DFT results

[r²SCAN on HSE06 geometries] wurtzite AlN (space group P63mc), Sb on N's site, charge +3, spin 3/2, about C3v symmetry, nucleus: N with 4 Al at 1.82 to 1.91 Å, 3.42 Å from the atom with the most spin, mean of 3 alike (remark: the ground state is unsure): ¹⁴N nuclear quadrupole coupling constant = 0.26 MHz, net spin within the atom's Voronoi cell = 0.055 electrons